Computed values

crystal  symmetry  system  functional  remark  result  lab value
monoclinic PdPtTe$_{2}$  P2$_{1}$/m, No. 11  -  DFT-LDA  doubtful: it includes the strain energy of another functional's geometry  ΔH$_{f}$ -0.34 eV/atom  -
Mo2SSeTe2  P3m1  -  r²SCAN  -  computed band-gap energy 0.59 eV  -
Pt3PdSi4  Pm  -  r²SCAN  -  ΔH$_{f}$ -0.65 eV/atom  -
In6AsPSb4  P3m1  2 + 2 superlattice  GGA-PBEsol  -  volumetric mass density 5.546 g/cm3; average distance from each atom to its closest neighbor 2.706 Å; unit cell dimension a 4.489 Å; unit-cell parameter c 43.99 Å; average distance between As and its 4 nearest neighbours 2.687 Å; average distance between P and its 4 nearest neighbours 2.646 Å  -
zinc-blende AlAs  F-43m  -  GGA-PBEsol  -  ΔH$_{f}$ -0.43 eV/atom  formation enthalpy = -116.3 kJ/mol (zincblende, 300 K)
TaNbSb4  P2/m  1 + 1 superlattice  GGA-PBEsol  -  ΔH$_{f}$ -0.26 eV/atom  -
Ag  C2/m  -  GGA-PBE  -  average distance between Ag and its 12 nearest neighbours 2.932 Å  -
PtSSe  -  2D sheet  GGA-PBE  doubtful  E$_{vac}$ − E$_{CBM}$ 4.81 eV  -